First-principles data

r²SCAN predicts that Bi2TlK2F10 [P21/c, no. 14] has a calculated band-gap energy of 2.0 eV.